Simulation summary

zinc-blende GaAs (F-43m), Ga on As's site, charge +1, spin 3/2, about Td symmetry, nucleus: As with 4 Ga at 2.45 Å, 8.03 Å from the atom with the most spin, mean of 12 alike by PBEsol on HSE06 geometries (remark: the ground state is unsure) => quadrupole coupling eQVzz/h of ⁷⁵As 4.00 MHz, net spin on the atom (in its Voronoi cell) 0.019 electrons